Computed values

| formula | space group | functional | result |
|---|---|---|---|
| Ca2Tl2N | P-3m1 | r2SCAN meta-GGA | mean Bader charge (Ca) 1.37 e; mean Bader charge (Tl) -0.36 e; mean Bader charge (N) -2.02 e |
| SrCu3Zr4O12 | Im-3 | r2SCAN+U | mean Bader charge (Sr) 1.59 e; mean Bader charge (Cu) 1.20 e; mean Bader charge (Zr) 2.68 e; mean Bader charge (O) -1.32 e |
| NbPdPt | Cmcm | r2SCAN meta-GGA | mean Bader charge (Nb) 1.36 e; mean Bader charge (Pd) -0.43 e; mean Bader charge (Pt) -0.93 e |
| Cs4PbO3 (cesium lead oxide) | P2_1, #4 | r2SCAN+rVV10 | mean Bader charge (Cs) 0.77 e; mean Bader charge (Pb) 0.92 e; mean Bader charge (O) -1.33 e |
| FrVTe2 (francium vanadium telluride) | C2/c, #15 | r2SCAN+rVV10 | mean Bader charge (Fr) 0.79 e; mean Bader charge (V) 1.13 e; mean Bader charge (Te) -0.96 e |
| WMo3Se2S6 | P-6m2 | r2SCAN+rVV10 | mean Bader charge (W) 1.13 e; mean Bader charge (Mo) 1.32 e; mean Bader charge (Se) -0.56 e; mean Bader charge (S) -0.66 e |
| Y4RuAl12 intermetallic | Im-3m, #229 | r2SCAN meta-GGA | mean Bader charge (Y) 1.39 e; mean Bader charge (Ru) -3.82 e; mean Bader charge (Al) -0.15 e |
| Pb3Zn3(TeO6)(PO4)2 | P321, #150 | r2SCAN meta-GGA | mean Bader charge (Pb) 1.50 e; mean Bader charge (Zn) 1.39 e; mean Bader charge (P) 3.85 e; mean Bader charge (Te) 3.44 e; mean Bader charge (O) -1.41 e |
| LaNi4Al6 | P-6m2 | r2SCAN meta-GGA | mean Bader charge (La) 1.40 e; mean Bader charge (Ni) -2.49 e; mean Bader charge (Al) 1.43 e |
| La5YSn3 intermetallic | P6_3/mcm, #193 | r2SCAN meta-GGA | mean Bader charge (La) 0.93 e; mean Bader charge (Y) 1.09 e; mean Bader charge (Sn) -1.92 e |
| BaGa2O3S | Imm2, #44 | r2SCAN meta-GGA | mean Bader charge (Ba) 1.62 e; mean Bader charge (Ga) 1.78 e; mean Bader charge (O) -1.35 e; mean Bader charge (S) -1.13 e |
| Fe4Ni15Si (iron nickel silicide) | P4/mmm, #123 | r2SCAN meta-GGA | mean Bader charge (Fe) 0.53 e; mean Bader charge (Ni) -0.17 e; mean Bader charge (Si) 0.39 e |
| Fe2Pd5Zn intermetallic | Pbam, #55 | r2SCAN meta-GGA | mean Bader charge (Fe) 0.79 e; mean Bader charge (Pd) -0.41 e; mean Bader charge (Zn) 0.46 e |
| LaPt5Si2 | Immm | r2SCAN meta-GGA | mean Bader charge (La) 1.71 e; mean Bader charge (Pt) -0.88 e; mean Bader charge (Si) 1.35 e |
| AgGaTeS | Cc, #9 | r2SCAN+rVV10 | mean Bader charge (Ag) 0.31 e; mean Bader charge (Ga) 1.02 e; mean Bader charge (Te) -0.46 e; mean Bader charge (S) -0.87 e |
| Fe4Rh5Cu | P4/mmm | r2SCAN meta-GGA | mean Bader charge (Fe) 0.70 e; mean Bader charge (Rh) -0.58 e; mean Bader charge (Cu) 0.14 e |